Calculated properties

Q: What does r2SCAN meta-GGA give for RhLi2Cs2O4 (space group Immm, orthorhombic)?
A: The max. atomic spin moment ms is 0.583 μ_B.

Task: estimate the HSE06+D3(BJ) result for GaCuSeTe (space group R3m, rhombohedral).
Answer: formation enthalpy -0.09 eV per atom

Q: What does r²SCAN+rVV10 give for PbPt5P (space group P4/mmm, tetragonal) (+2.4% equibiaxial strain in (110))?
A: The volume is 16.8 Å³ per atom.

Q: What does DFT (PBEsol) give for Sr3Mg2P4 (space group C2/m)?
A: The volume is 23.9 Å³ per atom.

Task: estimate the AM05 result for Fe4Pt (space group I4/m) (spins parallel).
Answer: net magnetic moment μ 2.20 μB/atom

Task: estimate the SevenNet-0+D3(BJ) (machine-learned potential) result for TiAl2O5 (space group Pnnm, orthorhombic).
Answer: volume 11.8 Å³ per atom

Task: estimate the r2SCAN meta-GGA result for TlCs2Cl5 (space group I4mm, tetragonal) (ε_[110] = +1.5%, uniaxial).
Answer: mh* (harmonic average over directions) 2.282 m_0, energy relative to the unstrained structure 0.142 meV atom⁻¹ and uniaxial stress (+ tensile, − compressive) 0.153 GPa

Q: What does DFT (PBEsol) give for PdCo2Fe5 (space group I-4m2, tetragonal) (+0.5% equibiaxial strain in (001))?
A: The perpendicular strain ε⊥ along the (001) normal is -0.760 %.

Q: What does HSE06 hybrid DFT give for ordered YTa0.5Nb0.5O4 (space group P2, monoclinic)?
A: The E_onset (α = 10 μm⁻¹) is 5.794 eV, the R(589 nm) is 13.70 %, the index of refraction n for 589 nm light is 2.175, the k (589 nm) is 0.000, the index of refraction n for 193 nm light is 3.060 and the k (193 nm) is 0.785.

Task: estimate the HSE06 hybrid DFT result for IrRbSbO6 (space group P312, trigonal) ([11-20]–[0001] shear strain: +1.8%).
Answer: max. atomic spin moment ms 1.563 μ_B

Task: estimate the DFT (PBEsol) result for CuNiLa2Si4 (space group Amm2, orthorhombic) (-1.2% equibiaxial strain in (001)).
Answer: electronic DOS in a window of about ±0.2 eV centered on the Fermi energy 0.285 states/eV per atom, energy relative to the unstrained structure 2.936 meV atom⁻¹ and average in-plane stress (σxx + σyy)/2 (tensile > 0) -2.233 GPa

Q: What does r2SCAN meta-GGA give for CaSb (space group P63/mmc) (+3% biaxial strain in the (0001) plane) (remark: doubtful: the k-mesh, or the interpolation on it, may be too coarse)?
A: The c lattice constant is 6.424 Å, the ρ is 3.967 g cm⁻³, the mean nearest-neighbour (NN) spacing is 3.241 Å, the minimum distance from Ca to its nearest neighbors is 3.271 Å, the distance from calcium to the furthest atom in its first coordination sphere is 3.271 Å and the perpendicular strain ε⊥ along the (0001) normal is -2.144 %.

Task: estimate the DFT (PBEsol) result for CuAuO (space group P21/m, monoclinic) (-0.5% equibiaxial strain in (100)).
Answer: energy relative to the unstrained structure 0.101 meV atom⁻¹ and average in-plane stress (σxx + σyy)/2 (tensile > 0) -0.172 GPa

Q: What does DFT (PBEsol) give for ScCs2Br5 (space group P4/mmm, tetragonal) (remark: without LO-TO splitting)?
A: The highest Γ-point phonon frequency is 250 cm^-1.

Task: estimate the r²SCAN+rVV10 result for SnNaAs (space group R-3m, rhombohedral).
Answer: formation enthalpy -0.32 eV per atom

Q: What does r2SCAN meta-GGA give for RbCs5As2 (space group P3m1)?
A: The volume is 48.3 Å³ per atom.